Task: estimate the r²SCAN+rVV10 result for the band of the bend of SiH bonded to C and two Si (mixed with the C-Si stretch of SiH2 bonded to C and Si; skeletal bend at C bonded to four Si; the 2nd highest in wavenumber of 3 such; one mode per cell) at the reacting site after the step Si2H6(g) → Si2H5* + H* (at the two atoms of one dimer (bare Si and bare C)) on clean 2×1-reconstructed Si(001) surface (computational cell 2.4 nm² in area) (remark: the product may have lower forms).
Answer: harmonic wavenumber 723 cm-1 and harmonic wavenumber with D in place of H 530 cm-1